| compound | system | method | remark | result |
|---|---|---|---|---|
| Pca2_1 HfO2 (001) slab in vacuum (6 cation layers) | c as polar axis, N and F replacing O on the (+) and (−) surfaces respectively, 1 each per 26 Å² cell | LDA on r2SCAN+rVV10 geometries | not checked against measurements | surface energy (mean of both faces, relative to the crystal and free HF and NH3 and H2O at 0 K) 2.47 J/m2; energy relative to the bulk monoclinic (P21/c) phase and free HF and NH3 and H2O at 0 K 721.2 meV per cation; energy of the crystal that it was cut from relative to the bulk monoclinic (P21/c) phase 48.6 meV per cation; vacuum level at the polarization's positive face minus that at its negative face -0.36 eV |
| N in place of one Co atom in the top plane of the ferromagnetic Co(0001) surface | nitrogen relaxes away from the ideal site | rev-vdW-DF2 | metastable, as the impurity lies lower away from the site | height of N above the clean surface's top atoms 0.10 Å; displacement of N from the lattice site 1.05 Å; distance from N to the nearest Co 1.79 Å; Bader charge of N -0.95 e; change in the slab's magnetic moment -2.1 μB; largest displacement of a host atom 0.41 Å |
| fragmentation of an isolated Rh(SiH3)(CO) molecule into Rh(CO)⁻ and SiH3 upon electron attachment | - | CCSD(T)//ωB97X-D3(BJ) | not checked against measurements; some of this molecule's thresholds have a large triples correction | thermochemical threshold energy at 0 K 1.52 eV |
| LaF3(0001) facet | reaction La(py)* + 3 F* → La vacancy + LaF3(py)(g) (py = pyridine) at a top La atom (originally bonded to 9 F), 1.33 nm² slab cell | HSE06-D3(BJ)//r2SCAN+rVV10 | not checked against measurements | desorption energy of the etch product 5.76 eV |
| one nitrogen atom incorporated on the aluminum sublattice in the outermost plane of the aluminum-terminated (110) face of Al3Ta | nitrogen relaxes away from the ideal site | rev-vdW-DF2 | this method missed its lab check on pure metals | substitution energy (N taken from gaseous NH3 minus 3/2 H2, Al returned to solid Al) 1.66 eV; segregation energy (from the like site 5.3 Å deep, negative if this site is favored) -0.56 eV |
| polar orthorhombic (Pca21) Hf0.5Zr0.5O2 with La on 6.25% of the cation sites and compensating vacancies on 1.56% of the O sites | (111) film at -1% biaxial strain, one quasi-random Hf15Zr15La2O63 cell, uniform polarization reversal with oxygen crossing the cation planes, through Pbcm | r2SCAN+rVV10 | - | volume per cation site (at the transition state) 33.29 Å³; calculated band gap (at the transition state) 3.99 eV |
| gas-phase dissociative electron attachment e⁻ + Ru(chd) → Ru⁻ + chd | chd: 1,3-cyclohexadiene | ωB97M-V//ωB97X-D3(BJ) | not checked against measurements; an atom's spin-orbit lowering may be too small | thermochemical threshold energy at 0 K 1.32 eV |
| amorphous In-Ga-Zn oxide (In:Ga:Zn = 1:4:1) | Zn atom (bonded to 4 O; 3.54 Å from the defect) at interstitial H (charge -1; as a hydroxyl; nearest metals Ga at 2.4 Å, Zn at 2.6 Å, In at 2.8 Å, In at 2.9 Å and Ga at 3.2 Å) | LAK on r2SCAN geometries | such values missed their lab check; a learned potential made the glass; metals trap two of the electrons, and in HSE06 such forms are almost never as stable as charge +1 | quadrupole coupling C_Q of ⁶⁷Zn 22.4 MHz |